DFT results

- InGaZnO₄ (amorphous), O atom (neighbours Ga at 1.85 Å (which has 4 O), In at 2.15 Å (6 O), In at 2.37 Å (4 O), In at 2.44 Å (4 O); 3.06 Å from the defect) at an O vacancy (charge 0; the missing O was bonded to 2 In and 1 Zn; nearest metals In at 1.7 Å, In at 2.0 Å, Zn at 2.6 Å, Ga at 3.4 Å and Ga at 3.7 Å): HSE06 ΔSCF on r²SCAN geometries (remark: not checked against measurements; a learned potential made the glass) ΔBE(O 1s) relative to the O mean in the defect-free film -0.72 eV
- Ta/N co-substituted polar orthorhombic Hf₀.₅Zr₀.₅O₂, Ta at 6.25% of the cation sublattice and N at 3.12% of the anion sublattice, mechanically free, single SQS configuration Hf₁₅Zr₁₅Ta₂O₆₂N₂, uniform polarization flip, spacer layers turn polar and polar layers turn into spacers: DFT (LDA) (remark: not checked against measurements) energy of the switched state referenced to the as-built state, dopants staying on the same sites 17.3 meV per formula unit, Psp (half the switching charge along c) 57.2 μC/cm2
- GaN, Re dopant on a Ga site (Re_{Ga}): G₀W₀@r²SCAN + r²SCAN relaxation energies (remark: spin-orbit coupling matters here, and is left out; less sure for a partly filled d or f shell; the host's gap may be too narrow; a doubtful quasiparticle; not converged with the cell's size; not checked against measurements) charge-state transition level (1+/0) referenced to the VBM 3.13 eV
- gas-phase dissociation Rh(NH2)(chd) → Rh(chd) + NH2, chd: 1,3-cyclohexadiene: r²SCAN-D4//ωB97X-D3(BJ) (remark: not checked against measurements) bond dissociation energy at 0 K 3.65 eV
- cyclo-CH(CH₂CH₃)CH₂CH₂CH₂CH₂ adsorption structure on Ni(111): rev-vdW-DF2 r_max(C–C), adsorbate-internal bonds 1.55 angstrom
- first transition state in the aqueous cleavage of the Ge-O bond of GeCl3-OGeH3 (a cluster model of GeO2) by acid hydrolysis with H3O⁺, 3 further explicit waters, etchant at 1 mol/L, associative path; at this point: Ge-O forms: B3LYP-D4/C-PCM Ge(central)–O(leaving) bond length 1.764 angstrom, magnitude of the imaginary wavenumber 77 cm⁻¹, length of the partially formed Ge-O bond 2.482 angstrom, ∠(forming bond, bond to LG) 81 degrees
- clean GaN(101̄0) with its in-plane lattice constants changed by −3.0%, neutral O atom on N's site, surface supercell of 1.24 nm²: HSE06-D3(BJ)//r²SCAN+rVV10 (remark: r2SCAN+rVV10 missed its lab check; the reference has a trapped carrier, so it depends on that one's depth) segregation energy from the 6th layer to the outermost layer, negative when segregation is favoured -2.06 eV, energy change on moving the atom from the sixth to the fourth layer -0.24 eV
- bilayer of α-In2Se3 (fourfold side down) on α-In2Se3 (fourfold side up) midway between AcBbA BcCaB and AcBbA CaAbC stacking, atomic planes listed from the bottom, A/B/C for anions and a/b/c for cations: r²SCAN+rVV10 (remark: not checked against measurements; a layer's own planes slip at some shifts, so it may keep its form only by symmetry) energy difference from the AcBbA BcCaB-stacked bilayer 19.93 meV per unit cell, vdW gap d_vdW (atomic plane to atomic plane) 3.273 angstrom
- amorphous phase of In-Ga-Zn-O with 1:3:2 cation stoichiometry, O atom (bonded to 1 In, 1 Ga and 1 Zn at 1.84 to 2.22 Å), undefected host, quenched structure no. 3: LAK on r²SCAN geometries (remark: such values missed their lab check; a learned potential made the glass) nuclear quadrupole coupling constant C_Q of ¹⁷O 4.66 MHz
- YAG (Al₅Y₃O₁₂) (space group Ia3̄d), interstitial Ru atom (Ruᵢ): DFT-r2SCAN nearest-neighbour distance dNN of Ru (neighbour: O), charge +5 1.86 angstrom, nearest-neighbour distance dNN of Ru (neighbour: O), charge +4 1.83 angstrom, nearest-neighbour distance dNN of Ru (neighbour: O), charge +3 1.93 angstrom, nearest-neighbour distance dNN of Ru (neighbour: O), charge +2 2.02 angstrom, nearest-neighbour distance dNN of Ru (neighbour: O), charge +1 2.02 angstrom, nearest-neighbour distance dNN of Ru (neighbour: O), charge 0 2.10 angstrom
- loss of one H atom from adsorbed SiH₂ to the surface, forming SiH* and H*, on Si-terminated WSi₂(112) in the tetragonal phase: optB88-vdW//rev-vdW-DF2 (remark: not checked against measurements) reaction energy for separately adsorbed reactants and products -0.20 eV
- c-BAs, interstitial N atom (Nᵢ), N_defect = 1e20 cm^-3, charge state +1, free-carrier scattering omitted: HSE06 (partly with r²SCAN force constants) + T-matrix and Boltzmann transport (remark: the same calculation in r2SCAN missed its lab check on dopants that give free carriers; from a small supercell, whose images affect the defect strongly; rough, as an atom is too loosely held to be harmonic) lattice thermal conductivity (T = 300 K, boundary mean free path Λb = 20 nm) 18.6 W/(m·K), lattice thermal conductivity (T = 300 K, boundary mean free path Λb = 100 nm) 46.8 W/(m·K), lattice thermal conductivity (T = 300 K, boundary mean free path Λb = 1000 nm) 84.3 W/(m·K)
- 3R-MoS₂, Si dopant on a S site (Si_{S}), lattice site of multiplicity 3 and Wyckoff letter a, bonded to 3 Mo, bond lengths averaging 2.40 Å: DFT-HSE06 (remark: a lower state may be missing) luminescence band width at 300 K for capture of an electron by the defect with charge 0 0.21 eV
- Σ13(320) symmetric tilt boundary about [001] in face-centered cubic rhodium: LAK + Landauer transport (remark: the same calculation in r2SCAN missed its lab check) specific resistance (resistance × area) 0.231 fΩ m², mean electron reflection probability 35.3 %, G/A (Landauer) 1.527 ×10¹⁵ S/m²
- clean (0001) facet of Ru, HfCl4 adsorbed on a full inhibitor layer of pivalic acid (bound by tBuCOOH → C5H9O2* + ½ H2; 3.8 per nm²), less one molecule per cell,, supercell area of 1.57 nm²: transition-state theory on rev-vdW-DF2//r²SCAN+rVV10 (remark: not checked against measurements; it binds more strongly between the inhibitors; with estimated vibrations) decadic logarithm of the molecular desorption rate constant in s⁻¹ at 150 °C 12.5
- gaseous Rh(Me-amd)(CO), name: carbonyl(N,N'-dimethylacetamidinato)rhodium: ωB97M-V without VV10//ωB97X-D3(BJ) net dipole moment 3.55 D